Computed values

θ-Al2O3 [C2/m], F on O's site next to N on O's site, charge +1, spin 1/2, on the O site with 3 Al at a mean 1.83 Å and the O site with 3 Al at a mean 1.79 Å, about C1 symmetry, nucleus: O with 3 Al at 1.73 to 1.90 Å, 2.84 Å from the atom with the most spin
functional: HSE
oxygen-17 hyperfine interaction tensor eigenvalue closest to zero: -1.49 MHz
¹⁷O principal hyperfine coupling constant (middle by magnitude): -1.53 MHz
largest-magnitude principal value of the ¹⁷O hyperfine tensor: -14.8 MHz
core spin-polarisation contribution to A$_{iso}$(¹⁷O): 3.38 MHz

β-Ga2O3 [C2/m], Li on Ga's site next to Zr on Ga's site, charge +1, spin 1, on the Ga site with 4 O at a mean 1.84 Å and the Ga site with 6 O at a mean 2.00 Å, about C1 symmetry, nucleus: O with 1 Li at 1.95 Å and 2 Ga at 2.01 to 2.02 Å, with the most spin
functional: HSE
oxygen-17 hyperfine interaction tensor eigenvalue closest to zero: 42.3 MHz
¹⁷O principal hyperfine coupling constant (middle by magnitude): 43.6 MHz
largest-magnitude principal value of the ¹⁷O hyperfine tensor: -159 MHz
core spin-polarisation contribution to A$_{iso}$(¹⁷O): 57.6 MHz

HfZrO$_4$ [Pc], Cr substituting for Hf, polar orthorhombic phase, Hf and Zr in alternate (001) planes, charge +1, spin 1/2, about C1 symmetry, nucleus: O with 1 Cr at 1.61 Å, 1 Hf at 2.61 Å and 1 Zr at 2.70 Å, 1.61 Å from the atom with the most spin
functional: HSE
remark: may be spin-contaminated
oxygen-17 hyperfine interaction tensor eigenvalue closest to zero: -8.03 MHz
¹⁷O principal hyperfine coupling constant (middle by magnitude): 20.5 MHz
largest-magnitude principal value of the ¹⁷O hyperfine tensor: 37.9 MHz
core spin-polarisation contribution to A$_{iso}$(¹⁷O): -32.2 MHz

ferroelectric orthorhombic HfO$_2$, C substituting for O adjacent to N substituting for O, charge 0, spin 1/2, on the O site with 4 Hf at a mean 2.18 Å and the O site with 4 Hf at a mean 2.18 Å, about C1 symmetry, nucleus: O with 3 Hf at 2.01 to 2.26 Å, 2.59 Å from the atom with the most spin
functional: HSE
remark: the electron may be partly the host's own
oxygen-17 hyperfine interaction tensor eigenvalue closest to zero: -6.21 MHz
¹⁷O principal hyperfine coupling constant (middle by magnitude): -6.45 MHz
largest-magnitude principal value of the ¹⁷O hyperfine tensor: -19.0 MHz
core spin-polarisation contribution to A$_{iso}$(¹⁷O): 2.94 MHz

HfSiO$_4$ [I4$_1$/amd], P substituting for Si adjacent to Ti substituting for Hf, charge 0, spin 1/2, about C2v symmetry, nucleus: O with 1 Si at 1.62 Å, 1 Hf at 2.10 Å and 1 Ti at 2.14 Å, 2.14 Å from the atom with the most spin, mean of 2 alike
functional: HSE
oxygen-17 hyperfine interaction tensor eigenvalue closest to zero: -1.32 MHz
¹⁷O principal hyperfine coupling constant (middle by magnitude): 3.04 MHz
largest-magnitude principal value of the ¹⁷O hyperfine tensor: 4.12 MHz
core spin-polarisation contribution to A$_{iso}$(¹⁷O): 0.11 MHz

monoclinic ZrO2 [P21/c], N on O's site next to Y on Zr's site, charge +3, spin 1/2, on the O site with 3 Zr at a mean 2.09 Å, about C1 symmetry, nucleus: O with 1 N at 1.34 Å and 3 Zr at 2.28 to 2.58 Å, 1.34 Å from the atom with the most spin
functional: HSE
oxygen-17 hyperfine interaction tensor eigenvalue closest to zero: 9.60 MHz
¹⁷O principal hyperfine coupling constant (middle by magnitude): 12.1 MHz
largest-magnitude principal value of the ¹⁷O hyperfine tensor: -87.2 MHz
core spin-polarisation contribution to A$_{iso}$(¹⁷O): 25.2 MHz